Simulation summary

ordered CdS0.25Te0.75 (Pmm2), antimony-on-tellurium substitution (Sb_Te) (site 2 of 2), 1 of 12 replaced
functional: HSE
calculated largest spacing between adjacent energy levels near the Fermi level: 1.074 eV
calculated highest occupied to lowest unoccupied eigenvalue gap: 0.000 eV